Calculated properties

Ta2NbTe6 (Cm) by PET-OMAD-S (machine-learned potential) → lowest zone-center optical phonon frequency (negative if imaginary) 53.16 cm-1